| compound | functional | remark | k_hop,2 per path, second-easiest direction (T = 25 °C) [s⁻¹] | k_hop,2 per path, second-easiest direction (T = 100 °C) [s⁻¹] | k_hop,2 per path, second-easiest direction (T = 250 °C) [s⁻¹] | k_hop,2 per path, second-easiest direction (T = 400 °C) [s⁻¹] |
|---|---|---|---|---|---|---|
| Ge/W(100) (single adatom) | transition-state theory on PBEsol with r²SCAN+rVV10's prefactor | the same calculation in r2SCAN+rVV10 missed its lab check on barriers | 2e-19 | 4e-13 | 6.3e-06 | 0.061 |
| Sb_1 on clean GaAs(110) | transition-state theory on PBEsol with r²SCAN+rVV10's prefactor | the same calculation in r2SCAN+rVV10 missed its lab check on barriers | 4.4e-07 | 0.0027 | 58 | 15000 |
| a single Fe adatom on Cu(110) | transition-state theory on PBEsol with r²SCAN+rVV10's prefactor | the same calculation in r2SCAN+rVV10 missed its lab check on barriers; the adatom is metastable, as it's lower once it enters or rearranges the surface | 4.4e-16 | 2e-10 | 0.00053 | 2.0 |
| Pt/Ru(10-10) (single adatom) | transition-state theory on RPBE with PBEsol's prefactor | the same calculation in r2SCAN+rVV10 missed its lab check on barriers; the slab's magnetism may be an artefact | 2.7e-05 | 0.063 | 440 | 59000 |